Intact adsorbed SiMeCl3 on bare Rh(111) (coverage 1.01 per nm²) was studied in r2SCAN on r2SCAN+rVV10 geometries (remark: at best metastable, as a reacted form is lower), where its work function after adsorption equals 4.33 eV.
Within r2SCAN on r2SCAN+rVV10 geometries, the adsorbed product of the step N2H4 → NHNH2* + H* (N2H4 dissociates at a bond to H) on W(110) with half a monolayer of O adsorbed at three-fold hollows in a (2×1) pattern (adsorbed at a surface density of 0.88 × 10¹⁴ per cm²) (remark: the product may have lower forms) is found to have a work function after adsorption of 4.29 eV.
Intact adsorbed CF on clean TiN(100) slab (adsorbed at a surface density of 0.86 × 10¹⁴ per cm²) was studied in r2SCAN on r2SCAN+rVV10 geometries (remark: at best metastable, as a reacted form is lower), where its work function after adsorption equals 3.27 eV.